Relaxed structures from a DFT study of the reaction I* + H* → HI(g) (recombinative desorption) at two top atoms that face each other across a trough (Ge-I and Ge-H) on otherwise H-covered Ge(110)

They can include metastable forms and reference structures, such as a clean host or a free molecule. Learned potentials proposed many of the starting structures, and made any amorphous part.

A slab (Ge60H23I), relaxed in r2SCAN+rVV10 with the first 24 atoms held:
84
Lattice="12.0007 0 0 0 11.3144 0 0 0 25" pbc="T T F"
H 0 0.889 6
H 4 0.889 6
H 8.001 0.889 6
H 2 3.354 6
H 6 3.354 6
H 10.001 3.354 6
H 0 6.546 6
H 4 6.546 6
H 8.001 6.546 6
H 2 9.011 6
H 6 9.011 6
H 10.001 9.011 6
Ge 0 0 7.257
Ge 4 0 7.257
Ge 8.001 0 7.257
Ge 2 4.243 7.257
Ge 6 4.243 7.257
Ge 10.001 4.243 7.257
Ge 0 5.657 7.257
Ge 4 5.657 7.257
Ge 8.001 5.657 7.257
Ge 2 9.9 7.257
Ge 6 9.9 7.257
Ge 10.001 9.9 7.257
Ge 0 1.416 9.235
Ge 4 1.413 9.238
Ge 8 1.415 9.235
Ge 2.002 2.828 9.236
Ge 5.998 2.828 9.236
Ge 10 2.829 9.236
Ge 0.002 7.073 9.235
Ge 4 7.074 9.239
Ge 7.998 7.074 9.235
Ge 2 8.486 9.238
Ge 6 8.486 9.238
Ge 10.001 8.48 9.233
Ge 2.001 4.245 11.226
Ge 5.999 4.245 11.227
Ge 10 4.255 11.22
Ge 0.002 5.664 11.229
Ge 4 5.663 11.241
Ge 7.997 5.664 11.229
Ge 2 9.894 11.234
Ge 6 9.894 11.234
Ge 10 9.889 11.224
Ge 4 11.309 11.229
Ge 8.004 11.307 11.22
Ge 11.997 11.307 11.22
Ge 4 1.401 13.225
Ge 8.015 1.416 13.2
Ge 11.986 1.417 13.2
Ge 1.995 2.808 13.2
Ge 6.005 2.808 13.2
Ge 10 2.844 13.207
Ge 0 7.071 13.229
Ge 4 7.096 13.241
Ge 8 7.072 13.228
Ge 1.99 8.498 13.246
Ge 6.009 8.498 13.246
Ge 10 8.487 13.228
Ge 4 5.559 15.147
Ge 8.011 0.012 15.18
Ge 11.99 0.013 15.18
Ge 1.971 4.219 15.182
Ge 6.029 4.22 15.182
Ge 10.001 4.256 15.193
Ge 0 5.64 15.2
Ge 8.001 5.641 15.2
Ge 1.98 9.941 15.211
Ge 6.019 9.942 15.211
Ge 10 9.932 15.19
Ge 4 11.299 15.211
H 4 0.9 16.449
H 8.024 0.92 16.424
H 11.976 0.921 16.425
H 2.002 3.339 16.444
H 5.999 3.339 16.443
H 10.001 3.35 16.439
H 10 9.043 16.448
H 0.016 6.526 16.458
H 7.985 6.526 16.458
H 1.927 9.06 16.466
H 6.073 9.061 16.466
I 4 6.81 17.398
